Calculated properties

W2Ti3C5 [P-6m2, hexagonal] was studied in HSE06, where its electronic density of states near the Fermi level (within about 0.2 eV) equals 0.322 states/eV per atom, its near-EF spin polarization equals 48.42 % and its largest local magnetic moment (spin contribution) equals 0.213 μ_B.
Within HSE06+BSE, KTiF5 [Immm, orthorhombic] (keeping the KZrF5 lattice) is found to have a lowest direct exciton binding energy of 4.113 eV and a lowest dipole-allowed exciton energy of 3.389 eV.
Within PET-OMat-S+D3(BJ) (machine-learned potential), LiCuGa2Se2S2 [C2] is found to have a volume of 20.4 Å^3/atom.
Ba2LiAuAs2 [P-6m2, hexagonal] ((10-10) in-plane biaxial strain of -1%) was studied in PBEsol, where its electronic density of states near the Fermi level (within about 0.2 eV) equals 0.022 states/eV per atom, its ΔE vs. the undeformed cell equals 1.598 meV/atom and its mean in-plane stress (negative in compression) equals -0.995 GPa.